r2SCAN+rVV10 gives the reaction H* + H* → H2(g) (recombinative desorption) at an adatom and the nearest rest atom (Ge-H and Sn-H) on otherwise bare Ge(111) (2×2) adatom surface (surface cell area 1.66 nm²) a TS distance between the two H atoms that become bonded of 1.01 angstrom, a R(Ge-H) in the transition-state geometry, bond broken of 1.76 angstrom, a R(Sn-H) in the transition-state geometry, bond broken of 1.95 angstrom and a lower bound on the TS imaginary frequency of 134 1/cm.